| Crystal | Space group | System | Method | Remark | E_surf [J/m2] |
|---|---|---|---|---|---|
| monoclinic trivanadium tetrasulfide (V3S4) | C2/m | (010) surface plane, 7.9 Å thick | MACE-MPA-0 (machine-learned potential) | not the ground state | 0.8 |
| SnSTe | Imma | (110) surface, 8.3 Å film | HSE06 | doubtful: it includes the strain energy of another functional's geometry | 0.1 |